{"formula": "CuAlTeSe", "sg": "I212121", "xc": "DFT-r2SCAN", "rms displacement along one axis at 298 K (Cu) [Å]": 0.133, "rms displacement along one axis at 298 K (Al) [Å]": 0.101, "rms displacement along one axis at 298 K (Te) [Å]": 0.098, "rms displacement along one axis at 298 K (Se) [Å]": 0.099}
{"formula": "Rh3Zn2Sn", "sg": "P-3m1", "xc": "PBEsol with spin–orbit coupling", "resistivity rise at 300 K [% per K]": 0.36, "resistivity at 77 K [μΩ cm]": 0.80, "resistivity of 8nm wire along best of three axes at 300 K [μΩ cm]": 22, "current weighted mean free path at 300 K [nm]": 45, "Drude lifetime at 300 K [fs]": 50, "electronic thermal conductivity by Wiedemann Franz at 300 K [W/(m K)]": 150}
{"formula": "Mg4Te3S", "sg": "Pmn21", "case": "conduction-band electrons", "xc": "HSE06 with spin–orbit coupling", "Seebeck coefficient at 900 K (doping 1e+18 per cm³) [μV/K]": -444, "Seebeck coefficient at 900 K (doping 1e+19 per cm³) [μV/K]": -252, "Seebeck coefficient at 900 K (doping 1e+20 per cm³) [μV/K]": -108}
{"formula": "NdPdAs", "sg": "P63/mmc", "xc": "DFT-HSE06", "undoped conductivity over relaxation time (a, 300 K) [×10¹⁸ per Ω m s]": 90, "undoped conductivity over relaxation time (a, 600 K) [×10¹⁸ per Ω m s]": 95, "undoped conductivity over relaxation time (a, 900 K) [×10¹⁸ per Ω m s]": 100, "undoped conductivity over relaxation time (c, 300 K) [×10¹⁸ per Ω m s]": 30, "undoped conductivity over relaxation time (c, 600 K) [×10¹⁸ per Ω m s]": 35, "undoped conductivity over relaxation time (c, 900 K) [×10¹⁸ per Ω m s]": 40}
{"formula": "Zn2SnSe4", "sg": "I-42m", "xc": "r2SCAN+rVV10", "rms displacement along one axis at 298 K (Zn) [Å]": 0.117, "rms displacement along one axis at 298 K (Sn) [Å]": 0.103, "rms displacement along one axis at 298 K (Se) [Å]": 0.105}
{"formula": "Cs3AlO3", "sg": "P21/c", "xc": "DFT-r2SCAN", "rms displacement at 298 K (O, a) [Å]": 0.135, "rms displacement at 298 K (O, b) [Å]": 0.179, "rms displacement at 298 K (O, c) [Å]": 0.134}
{"formula": "Ta3Ga2", "sg": "P4/mbm", "case": "holes", "xc": "r2SCAN with spin–orbit coupling", "remark": "The undoped crystal's own electrons and holes change the coefficient by 10 μV/K or more up to 10²¹ per cm³ at 300 K, up to 10²¹ at 600 K and up to 10²¹ at 900 K, and the second set's often at heavier doping and lower temperature too. Those values hang on the overlap, and on giving electrons and holes the same relaxation time. HSE06 gives these bands no gap", "highest power factor over relaxation time (300 K) [×10¹⁰ W/(m K² s)]": 1.9, "highest power factor over relaxation time (600 K) [×10¹⁰ W/(m K² s)]": 7.8, "highest power factor over relaxation time (900 K) [×10¹⁰ W/(m K² s)]": 16}
{"formula": "RhBi2", "sg": "P-1", "case": "holes", "xc": "HSE06 with spin–orbit coupling", "highest power factor over relaxation time (300 K) [×10¹⁰ W/(m K² s)]": 2.8, "highest power factor over relaxation time (600 K) [×10¹⁰ W/(m K² s)]": 7.7, "highest power factor over relaxation time (900 K) [×10¹⁰ W/(m K² s)]": 9.8}